Calculated properties

| crystal | space group | system | theory | remark | result |
|---|---|---|---|---|---|
| YKTe4 | P4/nbm | - | GGA-PBEsol | - | computed band gap 0.00 eV |
| CuSrAs | P63/mmc | substitutional Zn on the Cu site, sublattice concentration 1/8 | LDA | - | computed energy separation between the highest filled and lowest empty states 0.000 eV |
| θ-tantalum nitride (11-20) surface | - | d_slab = 8.8 Å | optB88-vdW | doubtful: it includes the strain energy of another functional's geometry | γ_surf 3.45 J/m² |
| CuPt2 | I4/mmm | - | GGA-PBEsol | - | volume per atom 13.8 Å³ per atom |